Computed values

| Crystal | Space group | System | Method | Smallest-magnitude principal value of the ¹⁷O hyperfine tensor [MHz] | Oxygen-17 hyperfine interaction tensor eigenvalue with the middle absolute value [MHz] | ¹⁷O principal hyperfine coupling constant (largest in magnitude) [MHz] | Core contribution to the ¹⁷O Fermi contact term [MHz] |
|---|---|---|---|---|---|---|---|
| monoclinic HfO₂ | P2₁/c | Lu_Hf-V_O complex, charge 0, spin 1/2, on the O site with 3 Hf at a mean 2.08 Å, about C1 symmetry, nucleus: O with 3 Hf at 2.10 to 2.26 Å and 1 Lu at 2.27 Å, 4.48 Å from the atom with the most spin | HSE06 hybrid DFT | -6.57 | -6.77 | -17.8 | 2.44 |
| theta-Al2O3 | C2/m | F on O's site next to N on O's site, charge +1, spin 1/2, on the O site with 3 Al at a mean 1.83 Å and the O site with 3 Al at a mean 1.79 Å, about C1 symmetry, nucleus: O with 3 Al at 1.76 to 1.89 Å, 2.72 Å from the atom with the most spin | HSE06 hybrid DFT | 0.48 | 0.51 | -7.85 | 1.97 |
| low quartz (SiO₂) | - | Ir_Si, charge -1, spin 1, about C2 symmetry, nucleus: O with 2 Si at 1.59 to 1.61 Å, 4.35 Å from the atom with the most spin, mean of 2 alike | HSE06 hybrid DFT | -0.38 | -0.45 | -0.93 | 0.06 |